Ru(0001) (clean surface), reaction Hf(NMe2)4 → Hf(NMe2)3* + NMe2* (Hf(NMe2)4 = tetrakis(dimethylamido)hafnium) at a full inhibitor layer of 1-hexene (bound by BuCHCH2 → C6H11* + ½ H2; 4.4 per nm²), less one molecule per cell,, 1.57 nm² slab cell, gas phase at 10 Pa by transition-state theory on optB88-vdW//r2SCAN+rVV10 (remark: not checked against measurements; a structure isn't fully relaxed; from a constrained structure, not a true saddle; the final products' energy is unknown; the inhibitors move aside, over an unknown barrier; with estimated vibrations) → log10 of the net turnover frequency in s⁻¹ at 150 °C, neglecting competing reactions -25.1, log10 of the net turnover frequency in s⁻¹ at 250 °C, neglecting competing reactions -21.4, log10 of the net turnover frequency in s⁻¹ at 350 °C, neglecting competing reactions -19.0
bare cubic TaN(100), distorted, reaction butanal → C4H7O* + H* (by C-H scission, with the H going to the surface's N), 1.54 nm² cell, gas at 10 Pa by transition-state theory on rev-vdW-DF2//r2SCAN+rVV10 (remark: this method missed its lab check on sticking probabilities; a bond of the adsorbed molecule is much longer than in the gas; its electronic state is in doubt; the ideal slab's distortion is peculiar to this cell; the product can fall back, so it assumes a further step that takes 1 s) → log10 of the net turnover frequency in s⁻¹ at 150 °C, neglecting competing reactions -12.7, log10 of the net turnover frequency in s⁻¹ at 250 °C, neglecting competing reactions -10.4, log10 of the net turnover frequency in s⁻¹ at 350 °C, neglecting competing reactions -8.9, log10 of the net turnover frequency in s⁻¹ at 450 °C, neglecting competing reactions -7.9
amorphous SiO$_{2}$ surface bearing 4.1 OH groups per nm², reaction O-H* + HfCl4 → O-HfCl3* + HCl at a full inhibitor layer of octylphosphonic acid (bound by OctPO3H2 + OH* → PC8H18O3* + H2O; 4.1 per nm²), less one molecule per cell,, 1.45 nm² slab cell, gas phase at 10 Pa by transition-state theory on optB88-vdW//r2SCAN+rVV10 (remark: not checked against measurements; from a constrained structure, not a true saddle; one patch of a glass that a learned potential made; the reference layer relaxed to a lower form; the slab has a lower form; the top may be a constrained point on the way into the layer; with estimated vibrations) → log10 of the net turnover frequency in s⁻¹ at 150 °C, neglecting competing reactions 1.6, log10 of the net turnover frequency in s⁻¹ at 250 °C, neglecting competing reactions 1.1, log10 of the net turnover frequency in s⁻¹ at 350 °C, neglecting competing reactions 0.9
amorphous HfO$_{2}$ surface bearing 6.7 OH groups per nm², reaction O-H* + Hf(NMe2)4 → O-Hf(NMe2)3* + HNMe2 (Hf(NMe2)4 = tetrakis(dimethylamido)hafnium) at a full inhibitor layer of phenylphosphonic acid (bound by PhPO3H2 + OH* → PC6H5O3* + H* + H2O; 3.3 per nm²), less one molecule per cell,, 1.19 nm² slab cell, gas phase at 10 Pa by transition-state theory on ωB97M-V//r2SCAN+rVV10 (remark: not checked against measurements; one patch of a glass that a learned potential made; with estimated vibrations) → log10 of the net turnover frequency in s⁻¹ at 150 °C, neglecting competing reactions 2.4, log10 of the net turnover frequency in s⁻¹ at 250 °C, neglecting competing reactions 0.9, log10 of the net turnover frequency in s⁻¹ at 350 °C, neglecting competing reactions -0.1
bare W(110), reaction Hf(NMe2)4 → C8H23HfN4* + H* (by C-H scission; Hf(NMe2)4 = tetrakis(dimethylamido)hafnium) at a full inhibitor layer of imidazole (bound by imidazole → C3H3N2* + ½ H2; 6.1 per nm²), 1.48 nm² cell, gas at 10 Pa by transition-state theory on r2SCAN+rVV10 (remark: not checked against measurements; from a constrained structure, not a true saddle; the final products' energy is unknown; the inhibitors move aside, over an unknown barrier; with estimated vibrations) → log10 of the net turnover frequency in s⁻¹ at 150 °C, neglecting competing reactions -35.0, log10 of the net turnover frequency in s⁻¹ at 250 °C, neglecting competing reactions -29.6, log10 of the net turnover frequency in s⁻¹ at 350 °C, neglecting competing reactions -25.9
Mo(110) (clean surface), reaction C2H5* + H2 → C2H6 + H* at a full inhibitor layer of iodoethane (bound by EtI → C2H5* + I*; 2.6 per nm²), 1.54 nm² slab cell, gas phase at 10 Pa by transition-state theory on optB88-vdW//r2SCAN+rVV10 (remark: r2SCAN+rVV10 missed its lab check on layers' densities and losses; a lower path may exist; the loss may only thin the layer; the saddle may be that of another motion) → log10 of the net turnover frequency in s⁻¹ at 150 °C, neglecting competing reactions -3.6, log10 of the net turnover frequency in s⁻¹ at 250 °C, neglecting competing reactions -2.3, log10 of the net turnover frequency in s⁻¹ at 350 °C, neglecting competing reactions -1.4, log10 of the net turnover frequency in s⁻¹ at 450 °C, neglecting competing reactions -0.8
clean (100) surface of TiN, reaction [CH3O]* + Mo(cht)(CO)3 → [CH3O]Mo(cht)(CO)2* + CO (Mo(cht)(CO)3 = tricarbonyl(cycloheptatriene)molybdenum) at a full inhibitor layer of trimethoxy(propyl)silane (bound by Si(nPr)(OMe)3 → SiC5H13O2* + CH3O*; 1.7 per nm²), 1.78 nm² slab cell, gas phase at 10 Pa by transition-state theory on r2SCAN+rVV10 (remark: not checked against measurements; a spectator ligand has slipped on or left its metal; an unconfirmed saddle; the separated products may be too high; with estimated vibrations) → log10 of the net turnover frequency in s⁻¹ at 150 °C, neglecting competing reactions -14.2, log10 of the net turnover frequency in s⁻¹ at 250 °C, neglecting competing reactions -12.1, log10 of the net turnover frequency in s⁻¹ at 350 °C, neglecting competing reactions -10.7
Cu(111) (clean surface), reaction Si(OH)(OtBu)3 → C12H27O4Si* + H* (by O-H scission; Si(OH)(OtBu)3 = tris(tert-butoxy)(hydroxy)silane) at a full inhibitor layer of butanethiol (bound by BuSH → C4H9S* + ½ H2; 6.1 per nm²), less one molecule per cell,, 1.48 nm² slab cell, gas phase at 10 Pa by transition-state theory on optB88-vdW//r2SCAN+rVV10 (remark: not checked against measurements; a surface atom is drawn up, over an unknown barrier; from a constrained structure, not a true saddle; the final products' energy is unknown; the inhibitors move aside, over an unknown barrier; with estimated vibrations) → log10 of the net turnover frequency in s⁻¹ at 150 °C, neglecting competing reactions -23.8, log10 of the net turnover frequency in s⁻¹ at 250 °C, neglecting competing reactions -19.6, log10 of the net turnover frequency in s⁻¹ at 350 °C, neglecting competing reactions -16.7
amorphous WO$_{3}$ with an OH density of 4.1 nm⁻², as a model of native W oxide, reaction O-H* + Mo(cht)(CO)3 → O-Mo(CO)3(cht·H)* (Mo(cht)(CO)3 = tricarbonyl(cycloheptatriene)molybdenum), 1.46 nm² slab cell, gas phase at 10 Pa by transition-state theory on rev-vdW-DF2//r2SCAN+rVV10 (remark: this method missed its lab check on sticking probabilities; a lower path may exist; one patch of a glass that a learned potential made; the product can fall back, so it assumes a further step that takes 1 s) → log10 of the net turnover frequency in s⁻¹ at 150 °C, neglecting competing reactions -4.9, log10 of the net turnover frequency in s⁻¹ at 250 °C, neglecting competing reactions -7.0, log10 of the net turnover frequency in s⁻¹ at 350 °C, neglecting competing reactions -8.3, log10 of the net turnover frequency in s⁻¹ at 450 °C, neglecting competing reactions -9.3
amorphous Si$_{3}$N$_{4}$ functionalized with fluorine at 4.3 atoms/nm² and NH at 4.3 groups/nm², reaction Hf(OtBu)4 → Hf(OtBu)3* + OtBu* (opening one of the surface's Si-N bonds; Hf(OtBu)4 = tetrakis(tert-butoxo)hafnium), 1.16 nm² slab cell, gas phase at 10 Pa by transition-state theory on ωB97M-V//r2SCAN+rVV10 (remark: r2SCAN+rVV10 missed its lab check on sticking probabilities; a higher saddle may lie on the way; crowded by its periodic images; its edge-sharing tetrahedra may be unusually reactive; one patch of a glass that a learned potential made; the product can fall back, so it assumes a further step that takes 1 s; the slab has a lower form; with estimated vibrations) → log10 of the net turnover frequency in s⁻¹ at 150 °C, neglecting competing reactions -4.3, log10 of the net turnover frequency in s⁻¹ at 250 °C, neglecting competing reactions -7.0, log10 of the net turnover frequency in s⁻¹ at 350 °C, neglecting competing reactions -8.8, log10 of the net turnover frequency in s⁻¹ at 450 °C, neglecting competing reactions -10.2
non-crystalline Al$_{2}$O$_{3}$ with an areal fluorine density of 7.2 atoms nm⁻², reaction F* + Hf(NEtMe)4 → NEtMe* + HfF(NEtMe)3 (Hf(NEtMe)4 = tetrakis(ethylmethylamido)hafnium), 2.22 nm² slab cell, gas phase at 10 Pa by transition-state theory on optB88-vdW//r2SCAN+rVV10 (remark: r2SCAN+rVV10 missed its lab check on sticking probabilities; a lower path may exist; includes a rearrangement of the surface; one patch of a glass that a learned potential made; the saddle may be that of another motion; the slab has a lower form; with estimated vibrations) → log10 of the net turnover frequency in s⁻¹ at 150 °C, neglecting competing reactions -18.5, log10 of the net turnover frequency in s⁻¹ at 250 °C, neglecting competing reactions -12.6, log10 of the net turnover frequency in s⁻¹ at 350 °C, neglecting competing reactions -8.5, log10 of the net turnover frequency in s⁻¹ at 450 °C, neglecting competing reactions -5.9
GaN(0001), with OH on three in four of the top Ga atoms and H2O on the rest, reaction O-H* + Ru(EtCp)2 → O-Ru(EtCp)* + EtCpH (Ru(EtCp)2 = bis(ethylcyclopentadienyl)ruthenium), 1.05 nm² cell, gas at 10 Pa by transition-state theory on rev-vdW-DF2//r2SCAN+rVV10 (remark: this method missed its lab check on sticking probabilities; a lower path may exist; the polar slab has an unscreened field; the slab has a lower form) → log10 of the net turnover frequency in s⁻¹ at 150 °C, neglecting competing reactions -23.4, log10 of the net turnover frequency in s⁻¹ at 250 °C, neglecting competing reactions -19.2, log10 of the net turnover frequency in s⁻¹ at 350 °C, neglecting competing reactions -16.4, log10 of the net turnover frequency in s⁻¹ at 450 °C, neglecting competing reactions -14.3